Calculated properties

reaction Ru(EtCp)2* → Ru(cyclo[C(CHCH3)CHCHCHCH])(EtCp)* + H* on Al-terminated RuAl(100) precovered with 13.6 H per nm², in-plane cell area 1.61 nm² / RPBE//rev-vdW-DF2 / reaction barrier measured from the adsorbed reactant: 1.33 eV
amorphous In-Ga oxide (In:Ga = 1:2), O atom (bonded to 3 Ga; 3.03 Å from the defect) at an O vacancy with one H 2.3 Å away (charge -1; as H on metal; the missing O was bonded to 1 In and 3 Ga; the metals nearest to the vacant site are Ga at 1.6 Å, Ga at 1.7 Å, Ga at 2.3 Å, In at 2.7 Å and Ga at 3.3 Å) / r²SCAN (remark: such values missed their lab check; a learned potential made the glass; metals trap two of the electrons, and in HSE06 such forms are almost never as stable as charge +1) / electric quadrupole coupling constant C_Q of the O-17 nucleus: 5.22 MHz / quadrupolar asymmetry parameter η<sub>Q</sub>: 0.17
bare (010) face of beta-Ga<sub>2</sub>O<sub>3</sub>, Ga atom (in C2H6Ga; bonded to 2 C, and to 2 O of the surface) of reacted GaMe3 (split into C2H6Ga (on O) and CH3 (on Ga)), coverage = 0.73/nm2 / HSE06 ΔSCF on r²SCAN+rVV10 geometries (remark: not checked against measurements; the surface is metastable, as it has a lower form; other products may be lower) / Ga 2p3/2 XPS chemical shift vs. Ga bonded to 3 C in gas-phase TMGa: -0.22 eV
amorphous HfO<sub>2</sub> bearing 6.7 OH groups per square nanometer, C atom (bonded to 3 H and N; one of 8 alike) of intact adsorbed Zr(NMe2)4, coverage = 0.84/nm2 / HSE06 ΔSCF on r²SCAN+rVV10 geometries (remark: not checked against measurements; one small patch, and a learned potential made the glass; at best metastable, as a reacted form is lower; a bond of the surface opens) / shift in C 1s binding energy from C bonded to 3 H and N in gas-phase Zr(NMe2)4 (mean over 8 atoms): -0.52 eV
HfN [Fm-3m, no. 225], vacancy-mediated migration of Zr, substituting for Hf, as a complex with a vacant Hf site / PBEsol on r²SCAN geometries (remark: the same calculation in r2SCAN missed its lab check) / activation energy of diffusion at a fixed vacancy concentration: 4.90 eV
amorphous indium gallium oxide with an atomic In:Ga ratio of 2:1, O atom (bonded to 3 In and 1 Ga at 1.93 to 2.25 Å), sample 4, generated by quenching, no defect introduced / LAK on r²SCAN geometries (remark: such values missed their lab check; a learned potential made the glass) / electric quadrupole coupling constant C_Q of the O-17 nucleus: 2.29 MHz
the gas-phase ligand exchange WH(O)Cl3 + SiH4 → WH2(O)Cl2 + SiH3Cl / transition-state theory with Eckart tunneling on PW6B95-D3(BJ)//ωB97X-D3(BJ) (ωB97X-V for some structures) (remark: not checked against measurements; part of the path wasn't followed, so the barrier may be higher) / log10 rate constant (cm3 molecule-1 s-1, 100 °C, high-P limit): -23.1 / log10 rate constant (cm3 molecule-1 s-1, 200 °C, high-P limit): -21.1 / log10 rate constant (cm3 molecule-1 s-1, 300 °C, high-P limit): -19.8 / log10 rate constant (cm3 molecule-1 s-1, 400 °C, high-P limit): -18.8
MgF<sub>2</sub>(110), ligand transfer F* + SiHCl(CH3)2 → Cl* + SiHF(CH3)2, which hands Cl to a top Mg atom (originally bonded to 5 F), surface area of 1.58 nm² per cell / r²SCAN+rVV10 (remark: not checked against measurements) / ΔE<sub>min</sub> of the bound states found relative to the separated reactants: -1.34 eV
theta-Al2O3 [C2/m], F on O's site next to F on O's site, charge +1, spin 1/2, on the O site with 3 Al at a mean 1.83 Å and the O site with 3 Al at a mean 1.79 Å, about C1 symmetry, nucleus: O with 4 Al at 1.76 to 1.98 Å, 1.76 Å from the atom with the most spin / r²SCAN on HSE06 geometries (remark: this charge is never the stable one) / ¹⁷O quadrupole coupling constant: -0.62 MHz / Voronoi atomic spin population ρ: 0.047 electrons
the gas-phase dissociative electron attachment e⁻ + NiH(iPr-amd) → NiH⁻ + iPr-amd, iPr-amd: N,N'-diisopropylacetamidinato / r²SCAN-D4//ωB97X-D3(BJ) (remark: not checked against measurements; a ground state's spin is unsure) / reaction threshold energy from thermochemistry at 0 K: 2.62 eV
gaseous SbH2(vinyl), name: dihydrido(vinyl)antimony / binary-encounter-Bethe (BEB) theory on G0W0 levels//ωB97X-D3(BJ) (remark: this method missed its lab check) / total electron-impact ionization cross section at the peak: 11.0 Å²
amorphous gallium zinc oxide with an atomic Ga:Zn ratio of 5:1, O atom (bonded to 2 Ga and 1 Zn; 2.99 Å from the defect) at an O vacancy (charge +2; the missing O was bonded to 3 Ga; nearest metals Ga at 2.0 Å, Ga at 2.2 Å, Ga at 2.2 Å, Ga at 3.1 Å and Ga at 3.6 Å) / r²SCAN (remark: not checked against measurements; a learned potential made the glass; without the cell's charged background, about 0.2 eV higher per unit of positive charge; with the core hole its sign may differ) / initial-state O 1s binding energy relative to the average for oxygen in the defect-free film: -0.33 eV / O 1s binding energy shift in the initial-state approximation, relative to the same atom without the defect: -0.37 eV
a single W adatom on two layers of pseudomorphic Pd on Ru(0001) / r²SCAN+rVV10 (remark: the added element's arrangement is assumed) / energy change on exchange with a surface atom: -3.176 eV
short-circuited Ru(0001)/Pca2_1-Hf<sub>0.5</sub>Zr<sub>0.5</sub>O<sub>2</sub>(111)/Ru(0001) heterostructure, 6 cation planes, ordered alloy, hcp Ru strained to fit the film, single-domain abrupt model, P vs cubic fluorite, top-interface electrode layer of W instead of Ru, P↓ away from the top / TASK on r²SCAN+rVV10 geometries (remark: not checked against measurements) / n-type barrier-height shift at the top interface compared with the unmodified one: -0.31 eV
4H-CSi, complex formed by C-site B and a C vacancy (B<sub>C</sub>–V<sub>C</sub>), both defects at cubic (k) sites of the C sublattice, net magnetic moment 1 μB when the charge is 0 and 0 μB when it is -1 / HISS (remark: such values missed their lab check) / E<sub>em</sub> for electron capture at q = 0 (vertical, if radiative): 0.58 eV / vertical photoionization energy for electron emission from charge state -1: 2.13 eV / vertical emission energy for recombination of a valence band hole with the defect in charge state -1: 1.55 eV / vertical photoionization energy for hole emission from charge state 0: 3.11 eV
Pca2_1 Hf<sub>0.5</sub>Zr<sub>0.5</sub>O<sub>2</sub>(001) ferroelectric capacitor with RuAl(110) top and bottom electrodes in short circuit, 8 cation planes thick, ordered alloy, CsCl-type RuAl strained to fit the film, abrupt single-domain model, polarization counted from cubic fluorite, with 1/2 O removed and 1/2 N added for each outermost cation at its top interface, polarized toward the top interface / r²SCAN+rVV10 (remark: the same calculation in HSE06 missed its lab check) / conduction-band offset from the electrode Fermi level (P away from the interface): 1.63 eV / electron SBH at the interface on the head side of the polarization vector: 1.66 eV / hole SBH at the interface on the tail side of the polarization vector: 2.98 eV / hole barrier height for polarization directed toward the interface: 2.95 eV
ferroelectric LiO<sub>3</sub>Ta, Li-site Co (Co<sub>Li</sub>), under the most favourable growth conditions for the dopant, Δμ_Co = 0 eV and Δμ_Li = -2.55 eV relative to the elemental phases / r²SCAN with HSE06 band edges (remark: not checked against measurements) / formation energy E<sub>f</sub> of the defect with charge +4 for a Fermi level at the top of the valence band: -7.87 eV / formation energy E<sub>f</sub> of the defect with charge +3 for a Fermi level at the top of the valence band: -7.06 eV / formation energy E<sub>f</sub> of the defect with charge +2 for a Fermi level at the top of the valence band: -5.71 eV / formation energy E<sub>f</sub> of the defect with charge +1 for a Fermi level at the top of the valence band: -3.23 eV / formation energy E<sub>f</sub> of the defect with charge 0 for a Fermi level at the top of the valence band: 0.86 eV / formation energy ΔE<sub>f</sub> with the Fermi level at the center of the bandgap: -0.52 eV
elementary step Al(C<sub>2</sub>H<sub>5</sub>)<sub>2</sub>(ads) + CuCl(ads) → Al(C<sub>2</sub>H<sub>5</sub>)<sub>2</sub>Cl(ads) + Cu(ads) on η2-CuAl(001) (Al/Cu termination, axes b < c < a) / optB88-vdW//rev-vdW-DF2 (remark: the same calculation in rev-vdW-DF2 missed its lab check; the path's real top is probably higher; only an estimate, as no saddle converged) / E<sub>a</sub> relative to separately adsorbed reactants: 0.51 eV
C [Fd-3m], As on C's site next to interstitial C, charge 0, spin 1/2, about Cs symmetry, nucleus: C with 3 C at 1.33 to 1.45 Å and 1 As at 2.01 Å, part of the defect, 1.33 Å from the atom with the most spin / DD-PBE0 on HSE06 geometries (remark: its atoms moved far from the named sites) / A<sub>iso</sub>(¹³C): -24.2 MHz / dipolar part of the ¹³C hyperfine interaction, (A∥ − A<sub>iso</sub>)/2: -2.20 MHz / Voronoi atomic spin population ρ: 0.002 electrons
single Mo_Sc defect 4.8 Å beneath the Sc-terminated ScSi(010) surface, b > a > c / rev-vdW-DF2 (remark: run without spin, though it may be magnetic) / distance between Mo and the closest Sc atom: 3.22 angstrom
product complex for the gas-phase ligand-exchange reaction In(CH<sub>3</sub>)Cl<sub>2</sub> + Al(CH<sub>3</sub>)<sub>3</sub> → In(CH<sub>3</sub>)<sub>2</sub>Cl + Al(CH<sub>3</sub>)<sub>2</sub>Cl, multiplicity: singlet / ωB97X-D3(BJ) / ΔS with respect to the free reactants at 298 K and 1 bar: -176.1 J/(mol K) / Cl–Al bond length (additional bond between the reactants): 2.29 angstrom / Mayer bond order of the additional Cl–Al bond between the two reactants: 0.67 / Σq_Hirshfeld (atoms of reactant 1): 0.10 e
Ge/Ce co-doped tetragonal ZrO<sub>2</sub> (P42/nmc) with 3.12% Ge and 3.12% Ce on the cation sites, zero external stress, random alloy modelled by one Zr<sub>30</sub>GeCeO<sub>64</sub> SQS / r²SCAN+rVV10 / volume per cation: 33.68 Å^3
amorphous indium zinc oxide with an atomic In:Zn ratio of 1:1, O atom (bonded to 2 In and 2 Zn at 2.00 to 2.17 Å), sample 7, generated by quenching, no defect introduced / r²SCAN with semicore states (remark: such values missed their lab check; a learned potential made the glass) / electric quadrupole coupling constant C_Q of the O-17 nucleus: -2.46 MHz
gas-phase dissociative electron attachment e⁻ + Si(allyl)Cl3 → Si(allyl)Cl2⁻ + Cl / B2GP-PLYP-D3(BJ)//ωB97X-D3(BJ) (remark: not checked against measurements) / reaction threshold energy from thermochemistry at 0 K: 2.41 eV